Calculated properties

When a sheet of BiSb3Te6 (biaxially strained in plane by +1%) is calculated with GGA-PBEsol, the conduction band minimum below the vacuum level is 4.50 eV.